{"compound": "BaAg2SiSe2Te2", "space_group": "C2", "system": "Bi substituting for Se, 1 in 8", "method": "HSE06 hybrid DFT", "remark": "doubtful: it includes the strain energy of another functional's geometry", "substitution energy [eV]": 2.3}
{"compound": "Hf2CN4(10-11) surface", "space_group": "P-3m1, no. 164", "system": "slab thickness = 14.2 Å", "method": "HSE06 hybrid DFT", "calculated band gap [eV]": 3.7}